Benchmark for Cr5B3 (I4/mcm)

Formation energy. Calculations give -0.427 eV/atom with optB86b-vdW, -0.279 eV/atom with r2SCAN, 0.039 eV/atom with HSE06+D3, -0.301 eV/atom with r2SCAN+rVV10, -0.311 eV/atom with BLYP, -0.431 eV/atom with PET-OMATPES (a learned potential that was trained on r2SCAN), at its own relaxed structure and not DFT's, -0.323 eV/atom with r2SCAN+D4, -0.464 eV/atom with LDA, 0.106 eV/atom with HSE06, -0.249 eV/atom with SCAN, 0.315 eV/atom with r2SCAN0, -0.485 eV/atom with AM05, -0.252 eV/atom with MS2 and 0.143 eV/atom with PBE0. Measurements give -248.9 kJ/mol, or -0.3225 eV/atom (formation enthalpy, tetragonal, 298 K).